crystal	symmetry	system	theory	remark	result	observed
cubic SZO	Pm-3m, no. 221	-	r2SCAN	-	density 5.280 g/cm³; mean distance to the nearest neighbour 2.245 Å; lattice constant a 4.147 Å; mean distance from the Sr site to its 12 nearest neighbours 2.933 Å	density 5.48 g/cm³ (cubic, theoretical (X-ray) density), a = 4.154 Å (cubic perovskite, high-temperature phase, stable above 1360 K)
Pt1 Si2 Zr1	Pmma, no. 51	-	PET-OMat-S (machine-learned potential)	-	volume 16.6 Å³/atom	-
SiMoN2	R-3m	-	MACE-MPA-0 (machine-learned potential)	-	volume 9.3 Å³/atom	-
Al1 As1 Mg10	Amm2, no. 38	uniaxial strain ε = -2.4% along [010]	RPBE	-	density of states within about 0.4 eV of the Fermi level 0.391 states/eV per atom	-
Nb1 O5 W1	I4mm, no. 107	-	PET-OMAD-S (machine-learned potential)	without LO-TO splitting	top optical phonon 965 cm-1	-
Cd2 S1 Te1	P4/mmm, no. 123	-	PBE	-	mean Fermi velocity 5.066 10⁵ m/s	-
W4S2Se3Te3	P3m1	-	r2SCAN+rVV10	-	energy of formation -0.46 eV/atom	-
Hf3 Nb1 O8	P-4m2, no. 115	(001)-plane biaxial strain: +2%	PET-OMat-S (machine-learned potential)	-	volume 11.5 Å³/atom	-
BaSrZr2O6	Fm-3m	-	PBE	without LO-TO splitting	top optical phonon 796 cm-1	-
Hf1 Mo2 N5 Nb2	I4mm, no. 107	-	SevenNet-l3i5 (machine-learned potential)	-	lowest optical phonon at the zone centre (negative if imaginary) -184.7 cm⁻¹	-
Si2CGe	P-4m2	-	MS2	doubtful: it includes the strain energy of another functional's geometry	energy of formation 0.36 eV/atom	-
cuprite (copper(I) oxide)	-	(001)-plane biaxial strain: +1.5%	TASK	-	calculated smallest direct gap 0.916 eV	unstrained Cu2O (cuprite, Pn-3m): band gap 2.1 eV